Compound & Space group & Case & Method & Result \\
\hline
LaBiO$_2$Se & P2$_1$/m, #11 & at a temperature of 600 K & r2SCAN & κ$_{ph}$ ∥ a 0.85 W/mK; κ$_L$ along b 2.1 W/mK; κ$_L$,c 1.8 W/mK \\
Ag2In2SiS6 & Cc & - & r2SCAN & maximum phonon frequency 566 1/cm; highest long-wavelength LO phonon frequency ω$_{LO}$ 562 1/cm; arithmetic mean of the phonon frequencies 205 1/cm; Debye temperature Θ$_D$ based on the mean phonon frequency ⟨ω⟩ 394 K; maximum phonon gap width Δω$_{max}$ 95 1/cm; phonon zero-point energy E$_{ZP}$ 38.2 meV/atom \\